The (110) surface of MgWRh2 (P4/mmm) (10.1 Å film) was studied in LDA, where its surface energy equals 2.38 J/m2. Within HSE06, a (001) slab of sodium vanadium fluoride NaVF<sub>4</sub> (P2<sub>1</sub>/c) (3.7 Å thick film) is found to have a surface energy of 0.35 J/m2. Within PBEsol, the (101) Br<sub>2</sub>Cl<sub>4</sub>Rb<sub>2</sub>V surface (I4/mmm) (11.5 Å thick film) is found to have a surface energy of 0.07 J/m2. Within HSE06, the (111) fluorite-type N<sub>2</sub>U surface (18.1 Å thick film) is found to have a surface energy of 1.09 J/m2. Within HSE06, the (100) surface of Hf4RuRh3 (I4/mmm) (9.0 Å film) (remark: doubtful: it includes the strain energy of another functional's geometry) is found to have a surface energy of 1.66 J/m2. the (100) CuGeSiTi surface (P4/nmm) (5.4 Å thick film) was studied in LDA (remark: doubtful: it includes the strain energy of another functional's geometry), where its surface energy equals 2.16 J/m2. A (101) slab of barium zinc selenide BaZnSe<sub>2</sub> (P4<sub>2</sub>/m) (8.5 Å thick film) was studied in HSE06, where its surface energy equals 0.29 J/m2. Within HSE06, the (110) S<sub>2</sub>Sc<sub>3</sub>Te<sub>2</sub> surface (C2/m) (10.7 Å thick film) (remark: doubtful: it includes the strain energy of another functional's geometry) is found to have a surface energy of 0.61 J/m2.